DFT results

Tetraisopropoxohafnium adsorbed on amorphous SiO2 with 4.1 OH/nm² (supercell area 1.45 nm², p_gas = 10 Pa) was studied in transition-state theory on HSE06-D3(BJ)//r²SCAN+rVV10 (remark: not checked against measurements; one patch of a glass that a learned potential made; the slab has a lower form), where its log10 of the fractional coverage of physisorbed or chemisorbed intact molecules in equilibrium with the gas at 250 °C, not counting reactions equals -1.2.